{"compound": "triclinic magnesium hafnium beryllium boride Mg3HfBe2B26", "space_group": "P1, triclinic", "method": "r²SCAN+rVV10", "net magnetization [Bohr magnetons per atom]": 0.00}
{"compound": "SrPb2Hf2S7", "space_group": "Cmc21", "method": "r²SCANh", "calculated minimum direct band gap [eV]": 2.11, "calculated density [g/cm^3]": 6.04, "energy relative to the most stable decomposition products [meV/atom]": 39}
{"compound": "hexagonal lithium zinc oxide Li2ZnO2", "space_group": "P6_3/mmc, hexagonal", "method": "r²SCAN+rVV10", "net magnetization [Bohr magnetons per atom]": 0.00}
{"compound": "hexagonal Re7CN2", "space_group": "P-6m2, hexagonal", "system": "rich: N", "method": "r2SCAN", "surface energy γ of the lowest-energy face in its most stable termination at the nitrogen-rich limit [J/m2]": 1.32, "Φ (lowest-energy face, lowest-energy termination, N-rich limit) [eV]": 6.77}
{"compound": "Pt2GaGe2", "space_group": "P63/mmc", "method": "r2SCAN", "net magnetization [Bohr magnetons per atom]": 0.00}
{"compound": "rhombohedral hafnium tantalum nitride HfTaN3", "space_group": "R3c, rhombohedral", "method": "HSE06", "calculated Eg [eV]": 2.78}
{"compound": "ZrO2", "space_group": "P21/m", "observed": "ZrO2 (phase not stated): longitudinal speed of sound = 7020 m/s (ceramic, sample density 5.70 g/cm3), transverse speed of sound = 3660 m/s (ceramic, sample density 5.70 g/cm3)", "method": "r²SCAN, from the elastic constants", "polycrystalline longitudinal sound velocity [km s⁻¹]": 5.64, "polycrystalline transverse sound velocity [km s⁻¹]": 3.23, "elastic Debye temperature [K]": 446}
{"compound": "NiPtP6", "space_group": "C2/m", "system": "(001) surface", "method": "r2SCAN", "work function Φ [eV]": 5.29}